DFT (r2SCAN) predicts that monoclinic KIn3Ta3WO12 (space group #8) has a net magnetization of 0.01 μB per atom.
r2SCAN+U predicts that tetragonal PbCu2O4 (space group #88) has a net magnetization of 0.00 μB per atom.
r2SCAN+rVV10 predicts that HgOS (space group I-4) has a net magnetization of 0.00 μB per atom.
DFT (r2SCAN) gives wurtzite GeSi (space group P63mc) a net magnetization of 0.00 μB per atom.
r2SCAN+rVV10 predicts that monoclinic Sr4Bi6Se13 (space group #11) has a net magnetization of 0.00 μB per atom.
DFT-PBEsol predicts that VW4Ge2Si (space group I4/mcm) has a net magnetization of 0.00 μB per atom.
DFT (r2SCAN) predicts that trigonal Co18Ag20Ge3 (space group #147) (remark: the magnetic order is undecided) has a net magnetization of 0.78 μB per atom.
r2SCAN+U gives monoclinic TaWO5 (space group #15) a net magnetization of 0.00 μB per atom.
DFT (r2SCAN) gives cubic Li5AlH2F6 (space group #212) a net magnetization of 0.00 μB per atom.
r2SCAN+rVV10 gives Nb2Mo2O11 (space group C2/m) a net magnetization of 0.00 μB per atom.
r2SCAN+rVV10 gives monoclinic KNaMgSnSe4 (space group #13) a net magnetization of 0.00 μB per atom.
r2SCAN+D4 gives tetragonal Hf3TiPoTe (space group #99) a net magnetization of 0.00 μB per atom.